{"compound": "Ni₆Sn₆Ta₅", "space_group": "Cm", "method": "r²SCAN", "net magnetization [μB per atom]": 0.00}
{"compound": "SiO2: α-quartz with 1 N and 3 O added, in charge state −1, structure 2f1f37", "method": "PBEsol", "energy relative to the initial configuration [eV]": -1.97}